amorphous SiO2 with 4.1 F per nm², etch step (*O)2SiF2 + CF4(g) → (*O)SiF3 + *OCF3 (CF4 breaking the Si-O back bond), at the Si that starts bonded to F at 1.56, F at 1.58, O at 1.60 and O at 1.61 Å, whose 1.61 Å bond breaks, 1.45 nm² cell
functional: HSE06-D3(BJ)//r2SCAN+rVV10 with a ωB97M-V cluster correction
remark: not checked against measurements; one patch of a glass that a learned potential made; one site of one small amorphous model; the surface is metastable, as it has a lower form
adsorption energy before reaction (negative if bound): -0.23 eV
reaction energy (from the separated reactants to the product): 0.15 eV

otherwise hydrogen-covered silicon (001)-(2×1) surface, reaction SiH3Cl(g) → SiH2Cl* + H* (dissociative adsorption) at the two atoms of one dimer (bare Si and bare Si), in-plane supercell area 2.36 nm²
functional: RPBE//r2SCAN+rVV10
remark: not checked against measurements
adsorption energy before reaction (negative if bound): 0.01 eV
reaction energy (from the separated reactants to the product): -1.78 eV